First-principles data

formula, space group, case, theory, remark, result
ScZr4NbN6, C2/m, -, DFT-PBEsol, -, mass density 7.10 g/cm3; decomposition energy ΔE_d (compound minus competing phases) 45 meV per atom; total DOS at the Fermi energy 0.28 per eV per atom
ordered Sc0.5In0.5N, P-6m2, -, DFT-r2SCAN, -, calculated bandgap energy 0.63 eV
ordered Mg0.5Zn0.5S, P-4m2, "temperature: 300, grain: 20", r²SCAN+rVV10, -, c-axis κ_lat at 300 K from first-principles Boltzmann transport (r²SCAN) 15.44 W/m·K
Mg2MnTi3O8, R-3m, -, DFT-r2SCAN, -, volume per atom 11.0 Å^3/atom
K2Te3, Pnma, -, DFT-HSE06, -, calculated bandgap energy 1.26 eV
Zr3CuAu5, I4mm, -, DFT-r2SCAN, -, volume per atom 18.3 Å^3/atom
MgZnBr4, I41cd, (101) surface, DFT-r2SCAN, may be polar, γ_surf 0.22 J/m2
ScMgTiB6, P6/mmm, -, DFT-r2SCAN, -, mass density 3.59 g/cm3; decomposition energy ΔE_d (compound minus competing phases) 7 meV per atom; cohesive energy (E_coh) 6.01 eV/atom; total DOS at the Fermi energy 0.20 per eV per atom
BaPd2Ge2, I4/mmm, -, DFT-r2SCAN, -, shear modulus of elasticity 23 GPa; Young's modulus (Y) 59 GPa
ordered Mg0.5Zn0.5In2GeN4, Pc, -, r²SCANh, -, volume per atom 13.3 Å^3/atom
KSrP, P4/nmm, -, r²SCAN+rVV10, -, bulk modulus K 21 GPa
Ruddlesden-Popper SrLa2Al2O7, I4/mmm, -, DFT-HSE06, -, calculated lowest direct bandgap 4.68 eV
rock-salt ScO(311), -, -, DFT-r2SCAN, -, γ_surf 1.19 J/m2
RbCrVO3F3, P21/m, temperature: 300, Boltzmann equation in the hybrid HSE06, without scattering by spins, "mean phonon thermal conductivity at 300 K from Boltzmann transport with the HSE06 hybrid functional 1.17 W/m·K; lattice thermal conductivity along the least conductive direction at 300 K (BTE, HSE06) 0.87 W/m·K; max-to-min anisotropy ratio of the phonon thermal conductivity at 300 K from HSE06 BTE calculations 1.73"
ZnBeO2, Pna21, -, DFT-r2SCAN, -, mass density 4.92 g/cm3; decomposition energy ΔE_d (compound minus competing phases) 38 meV per atom; cohesive energy (E_coh) 5.01 eV/atom
Zn3Zr2TiN6, P31m, -, r²SCANh, -, volume per atom 11.7 Å^3/atom
InGaTe3Se2, P1, temperature: 300, "Boltzmann equation in PET-MAD, on a structure that the potential relaxed and DFT didn't", -, "directionally averaged lattice contribution to the thermal conductivity at 300 K (MLFF + BTE) 2.04 W/m·K; κ_ph at 300 K along the most thermally conductive direction, from the BTE using a machine learning potential (MLP) 2.66 W/m·K; Boltzmann-transport lattice thermal conductivity κ_l along the poorest-conducting direction at 300 K from a machine-learned force field 1.60 W/m·K; MLIP-based Boltzmann-transport lattice thermal conductivity anisotropy (highest/lowest direction) at 300 K 1.67; orientation-averaged phonon thermal conductivity at 300 K excluding phonon-isotope scattering (BTE with MLIP force constants) 2.06 W/m·K; mean relative phonon linewidth at 300 K (BTE, machine-learning potential) 1.68 %"
Cs4Zn7Sn6Sb10, R3c, -, DFT-HSE06, -, calculated lowest direct bandgap 1.03 eV; calculated E_g (with SOC) 0.62 eV; mass density 5.69 g/cm3; decomposition energy ΔE_d (compound minus competing phases) -14 meV per atom
FeAuO2, R-3m, -, r²SCAN+U, -, mass density 9.46 g/cm3; decomposition energy ΔE_d (compound minus competing phases) 23 meV per atom
La3Sb2Te, Immm, -, r²SCAN+rVV10, -, calculated bandgap energy 0.00 eV
HgCd2ZnSe4, P-42m, -, r²SCAN+rVV10, -, shear modulus of elasticity 17 GPa; Young's modulus (Y) 45 GPa
Ti2B2C, Cmcm, -, "phonons alone in r²SCAN, at 300 K", -, conduction-electron mean free path at 300 K calculated with r2SCAN plus any correction for spin-orbit interaction 17.7 nm; intrinsic (phonon-limited) resistivity ρ at 300 K 11.01 μΩ cm
Zn3Al, P4/mmm, -, DFT-r2SCAN, -, mass density 6.24 g/cm3; decomposition energy ΔE_d (compound minus competing phases) 36 meV per atom; cohesive energy (E_coh) 1.97 eV/atom; total DOS at the Fermi energy 0.31 per eV per atom
ordered Mg0.25Cd0.5Zn0.25Sb, Pc, temperature: 300, "derived from AMSET without the carriers' screening of phonons (r²SCAN's bands fitted to HSE06's, with spin-orbit coupling), and from the phonons' Boltzmann equation (r²SCAN)", -, maximum p-type thermoelectric figure of merit at 600 K (κ_L scaled from 300 K) 0.79
ordered YAg3OBr3.5Cl0.5, P4mm, -, "r²SCAN with the gap of HSE06, with independent particles", -, film k at 193 nm 1.12; film RI at 193 nm 2.20
AlTiBO5, Pnnm, spin-unpolarized, r²SCAN+U, -, ΔH_f -3.05 eV/atom
CsAl2I6F, Pa-3, window: 120 400, DFT-r2SCAN, -, position of the strongest Raman peak between 120 and 400 cm⁻¹ 147 cm⁻¹; Raman scattering efficiency of the strongest peak in the 120–400 cm⁻¹ range 221.9 10⁻⁹ per cm and steradian; total Raman scattering efficiency in the 120–400 cm⁻¹ range (excluding LO modes) 239.8 10⁻⁹ per cm and steradian; fraction of the full spectrum's integrated Raman intensity due to the strongest line from 120 to 400 cm⁻¹ 35 %; maximum zone-center phonon frequency without the nonanalytic correction 613 cm⁻¹
MgAl2SnAs4, I-4, -, DFT-HSE06, -, calculated lowest direct bandgap 1.51 eV
half-Heusler MgPtSb, F-43m, -, "phonons alone in r²SCAN, at 300 K", -, electron λ_mfp(300 K) 10.2 nm
ordered In0.5Ga0.5Te, R3m, -, HSE06+D3, -, volume per atom 31.0 Å^3/atom
Si2BAsO8, P-4, -, "r²SCAN, of the electrons alone, at long wavelengths", -, birefringence 0.021; RI 1.600
Ti3NbMoC5, R3m, -, DFT-r2SCAN, -, ΔH_f -0.74 eV/atom